DFT results

formula	case	theory	bond order (Wiberg) of Mn with the ligand's alcohol O	Wiberg bond index (WBI) for Mn–O(carboxyl)	Mn–Ow Wiberg bond index (min)	largest Mn–water Wiberg bond order
[Mn(C4H4O6)(H2O)4]+ in aqueous media	octahedral, quintet, ligand bound by 1 alcohol O and 1 carboxyl O, protonated at alcohol O and carboxyl O; ligand, in any protonation state: L-tartrate	ωB97M-V/SMD//B3LYP-D4 with no outer waters	0.70	0.43	0.15	0.25